DFT results

SiH2Cl2(ads) → SiH2Cl(ads) + Cl(ads) on the Co(0001) surface was studied in RPBE//rev-vdW-DF2 (remark: it probably has a faster way to split; only an estimate, as no saddle converged; a reactant or product has no intact minimum), where its transition-state energy referenced to the vapour-phase reactant equals 0.11 eV.
Within ωB97M-V//r²SCAN+rVV10, the reaction O-[C4H12NSi]* + Ti(NMe2)4 → O-Ti(NMe2)3* + [C4H12NSi]NMe2 (Ti(NMe2)4 = tetrakis(dimethylamido)titanium) at a full inhibitor layer of bis(dimethylamino)dimethylsilane (bound by SiMe2(NMe2)2 + H* → SiC4H12N* + C2H7N; 2.1 per nm²), less one molecule per cell, on a-SiO2 with a surface OH coverage of 4.1 per nm² (surface cell area 1.45 nm²) (remark: not checked against measurements; a higher saddle may lie on the way; an unconfirmed saddle; one patch of a glass that a learned potential made; the reference layer relaxed to a lower form; the slab has a lower form) is found to have a ΔE‡ relative to the separated reactants of 0.57 eV and an ETS − EIS, with the adsorbed state as initial state (IS) of 1.42 eV.
Within HSE06 on r²SCAN geometries, an O atom (bonded to 2 In and 1 Ga; 3.42 Å from the defect) at an O vacancy holding two H (charge +2; as one H on metal and a hydroxyl; the missing O was bonded to 1 In and 2 Ga; nearest metals Ga at 1.9 Å, Ga at 2.1 Å, In at 2.3 Å, Zn at 2.9 Å and Zn at 3.1 Å) in amorphous InGaZnO4 (remark: such values missed their lab check; a learned potential made the glass; includes a lasting rearrangement of the glass) is found to have a ¹⁷O quadrupolar coupling constant C_Q of 4.62 MHz.
Within r²SCAN+rVV10//rev-vdW-DF2, the reaction CH3CC* → CH2CC* + H* on W(110) (remark: the same calculation in rev-vdW-DF2 missed its lab check) is found to have a forward activation barrier from the adsorbed reactant of 0.73 eV.
The 28 Zn atoms in amorphous InGaZnO_x (In/Ga/Zn molar ratio 2/1/2) (pristine, quenched model 3) was studied in LAK on r²SCAN geometries (remark: such values missed their lab check; a learned potential made the glass), where its mean abs(C_Q) of Zn-67 over all sites equals 19.8 MHz, its magnitude of the ⁶⁷Zn quadrupole coupling constant C_Q averaged over the 19 atoms with 4 O nearest neighbors equals 20.6 MHz and its magnitude of the ⁶⁷Zn quadrupole coupling constant C_Q averaged over the 8 atoms with 5 O nearest neighbors equals 18.7 MHz.
The band of the bend of OH bonded to two Al and Mo (2 modes per cell) at the reacting site after the step O-H* + O-MoF5* → (O)2MoF4* + HF (earlier: MoF6 binds at O-H and loses F as HF) on hydroxylated α-Al2O3(0001) (15.3 bridging OH/nm²) (1.4 nm² surface cell) was studied in r²SCAN+rVV10 (remark: not checked against measurements; the product may have lower forms; less sure, as it couples to atoms that were held), where its infrared intensity per cell for polarization perpendicular to the surface equals 11 km/mol.
Within LDA, the perovskite phase of SrTiO3 ((001) film coherently strained to SrVO3, space group I4cm, pseudocubic axes with a ≤ b) (remark: the same calculation in PBEsol on the r2SCAN+rVV10 structure missed its lab check) is found to have an ε∞ along a of 6.31, an ε∞ (E ∥ b) of 6.31 and a high-frequency relative permittivity parallel to the c axis of 5.98.
Within RPBE-D3//r²SCAN+rVV10, clean NiO(100) with adsorbed NH3 (associative (non-dissociative) adsorption at 0.73 nm⁻²) (remark: not checked against measurements; no Hubbard U) is found to have an E_slab+ads − E_slab − E_ads,free of -0.91 eV.
Within binary-encounter-Bethe (BEB) theory on Hartree-Fock orbitals with an ωB97M-V threshold, gaseous SnF2 (name: tin difluoride) (remark: not checked against measurements) is found to have a total electron-impact ionization cross section Q_ion(100 eV) of 5.14 Å², a total electron-impact ionization cross section Q_ion(200 eV) of 4.44 Å², a total electron-impact ionization cross section Q_ion(500 eV) of 2.81 Å² and a total electron-impact ionization cross section Q_ion(1000 eV) of 1.76 Å².
The band of the symmetric C-H stretch of CH3 bonded to Si (3 modes per cell) at the reacting site after the step Si-H* + SiMe3Cl → Si-SiMe3* + HCl on Si(100)-(2×1), with one H on each dimer atom (1.2 nm² cell) was studied in r²SCAN+rVV10 (remark: not checked against measurements; this method's intensities are noisy on Si and Ge, and weak ones by twofold or more; the product may have lower forms), where its infrared intensity per cell for polarization perpendicular to the surface equals 8.9 km/mol.
Within LAK + Landauer transport, Al at the Σ3(112)[1-10] symmetric tilt GB in fcc Ir (dopant on Ir site, 1.38 dopant atoms/nm²) (remark: the same calculation in r2SCAN missed its lab check on pure metals' clean boundaries; may not be converged) is found to have an excess specific resistance relative to the clean boundary of 0.082 fΩ m², a resistance-area product of 0.685 fΩ m², a mean electron reflection probability of 57.3 % and a Landauer–Büttiker conductance per unit area of 0.8369 ×10¹⁵ S/m².
Within rev-vdW-DF2, an ordered monolayer of the phosphonic acid C18H39O3P (R-PO(OH)2 → RPO3H* + H*, R = octadecyl, H* on a surface anion) on bare wurtzite ZnO(10-10) (3.98 molecules per square nanometre, with 2 in the computational cell) (remark: this kind of calculation missed its lab check; such changes were mostly too negative; a proton has passed between the heads, so the equation gives their average form) is found to have a coating-induced vacuum level shift without band bending of -0.33 eV.
Within HSE, Zr-site La in HfZrO4 (HZO) (Cmmm, #65) (remark: less sure for a partly filled d or f shell; a lower state may be missing; the host's gap may be too narrow; not checked against measurements) is found to have a trap level Et − Ev (1-/1+) of 0.40 eV and a trap depth Ec − Et (1-/1+) of 4.92 eV.
Within PBEsol on rescaled r²SCAN geometries, a freestanding 0.44 nm thick membrane with (101) surface orientation, made of Al3Ti (titanium trialuminide) (I4/mmm, #139) (D022 structure, 5 atomic layers, both faces Al-terminated and cut 0.87 Å above the next Al layer) (remark: functionals differ widely on its moments) is found to have a Fermi-level DOS per atom of 0.659 states/(eV atom).
Within harmonic transition-state theory on optB88-vdW//rev-vdW-DF2, the reaction AlH3* → AlH2* + H* on Al/Ir-terminated IrAl(110) (remark: the same calculation in rev-vdW-DF2 missed its lab check on barriers; a bond is so stretched that an adsorbate may be little more than its pieces) is found to have a base-10 logarithm of the forward reaction rate constant in s⁻¹ at 200 °C of 12.1, a base-10 logarithm of the forward reaction rate constant in s⁻¹ at 300 °C of 12.3, a base-10 logarithm of the forward reaction rate constant in s⁻¹ at 400 °C of 12.5 and a log10 of the reverse reaction rate per site in s⁻¹ at unit coverages and 300 °C of 9.8.
gaseous c-C4H2F6 (name: 1,1,2,2,3,3-hexafluorocyclobutane) was studied in ωB97M-V//ωB97X-D3(BJ) (remark: not checked against measurements), where its adiabatic ionization potential with rearrangement of the cation equals 10.72 eV.
Within a collision-limit estimate on ωB97M(2)//PBE0-D3(BJ), the gas-phase reaction Hf(OMe)3(OtBu) → Hf(OMe)2(OtBu) + OMe (remark: not checked against measurements) is found to have a log10(k∞,max/s⁻¹) at 200 °C of -33.4, a log10(k∞,max/s⁻¹) at 300 °C of -23.9 and a log10(k∞,max/s⁻¹) at 400 °C of -17.3.
Within scalar-relativistic MP2, the Si–Se pair (neutral atoms, isolated) (lowest state found, E(AB) − E(A) − E(B)) (remark: not checked against measurements) is found to have an interaction energy at a separation of 1.1 Å of 53.16 eV, an interaction energy at a separation of 1.2 Å of 33.78 eV, an interaction energy at a separation of 1.3 Å of 20.07 eV, an interaction energy at a separation of 1.4 Å of 10.53 eV, an interaction energy at a separation of 1.5 Å of 4.070 eV and an interaction energy at a separation of 1.6 Å of -0.176 eV.
Within ωB97M-V//ωB97X-D3(BJ), the gas-phase dissociation VEtCl3⁺ → VEtCl2 + Cl⁺ (remark: not checked against measurements) is found to have a dissociation energy at 0 K of 7.43 eV.
Within RPBE, Al-vacancy-assisted migration of Al-site Sn in Al (aluminum) (path: the lowest for long-range travel) (remark: the same calculation in PBEsol missed its lab check) is found to have a lowest principal value of the elastic dipole difference, saddle point minus orientation-averaged ground state (positive = expansive) of -0.3 eV, a ΔP2 (ΔP1 ≤ ΔP2 ≤ ΔP3), principal values of the saddle-point elastic dipole minus the orientation-averaged ground-state dipole, positive = expansive of 1.4 eV and a largest eigenvalue of ΔPij = Pij(saddle) − ⟨Pij(ground state)⟩ averaged over orientations (positive for lattice expansion) of 4.6 eV.
Within rev-vdW-DF2, the (112) facet of tetragonal MoSi2, Si-terminated, with adsorbed C6H6 (supercell area of 1.24 nm²) (remark: the surface itself rearranges; at best metastable in rev-vdW-DF2; a forced packing, past saturation; lies above a mixture of thinner and denser layers in rev-vdW-DF2) is found to have a φ (coverage 2.4 nm⁻²) of 4.13 eV and a layer-averaged Bader charge of the adsorbates at a surface density of 2.4 nm⁻² of -1.06 e.
Within HSE06 on r²SCAN geometries, an O atom (bonded to 2 Ga and 1 Zn at 1.86 to 1.98 Å) in amorphous In-Ga-Zn oxide (In:Ga:Zn = 1:3:2) (defect-free, quenched sample 2) (remark: such values missed their lab check; a learned potential made the glass) is found to have a ¹⁷O quadrupolar coupling constant C_Q of 5.96 MHz.
the surface reaction SiCl(ads) + H(ads) → HCl(ads) + Si(ads) on Si-terminated IrSi(011) (lattice parameters b < a < c) was studied in RPBE//rev-vdW-DF2, where its activation barrier with respect to the separately adsorbed reactants equals 1.53 eV.
Within rev-vdW-DF2, the reaction CHCHCCH* → CHCHC* + CH* on Al-terminated θ-CuAl2(001) is found to have a C···C distance in the TS, breaking bond of 2.12 Å, a transition-state imaginary-mode wavenumber with immobile slab atoms, sign dropped of 246 cm^-1, a net Bader charge on the adsorbate in the activated complex of -3.91 e and a change in forward activation energy on including zero-point energy of -0.08 eV.